Simulation summary

crystal	system	method	remark	reaction enthalpy at 298 K [kJ/mol]
homogeneous gas reaction in which MoF$_{5}$ and BH$_{3}$ swap ligands to yield MoHF$_{4}$ and BH$_{2}$F	-	PW6B95-D3(BJ)//ωB97X-D3(BJ)	not checked against measurements	-64.5
the gas-phase reaction TaEt5 + H2S → TaEt4(SH) + C2H6	-	CCSD(T)//PBE0-D3(BJ)	not checked against measurements	-133.9
gas-phase reaction WCp2H2 + H2O → WCpH2(OH) + CpH	-	CCSD(T)//PBE0-D3(BJ)	not checked against measurements	155.3
gas-phase reaction CH3CH2NHCH3 → CH3NHCH2 + CH3	-	rev-vdW-DF2//PBE0-D3(BJ)	-	328.9
gas-phase reaction MgH2 + NH3 → MgH(NH2) + H2	-	r2SCAN-D4//PBE0-D3(BJ)	not checked against measurements	-50.2
gas-phase reaction MoOI3 → MoI3 + O	-	r2SCAN-D4//PBE0-D3(BJ)	not checked against measurements	621.7
NbI$_{5}$ + CH$_{3}$ → NbI$_{4}$ + CH$_{3}$I (abstraction, gas phase)	-	CCSD(T)//ωB97X-D3(BJ)	the same calculation in ωB97M-V missed its lab check on transition metals' reaction enthalpies	-104.8
gas-phase reaction WF6 + Si(NH2)3 → WF5 + SiF(NH2)3	second reactant: a molecular model of a K centre, which is a threefold Si with an unpaired electron; surface modeled: silicon nitride	r2SCAN-D4//ωB97X-D3(BJ)	not checked against measurements; the pair has a much lower bound form, so the molecule may stay on the site instead; strong spin-orbit coupling is left out	-134.8